Cu3Si [I4/mmm], (101) surface, ending in half a plane of Cu over Cu, Cu and Si by r2SCAN meta-GGA -> surface energy 1.62 J/m2
strontium nickel scandium oxide Sr₃NiScO₆ [C2/c, monoclinic], (001) surface, terminated by half a layer of Ni, with O beneath, from the bulk band edges by HSE06 hybrid DFT -> ionization potential (IP) 5.47 eV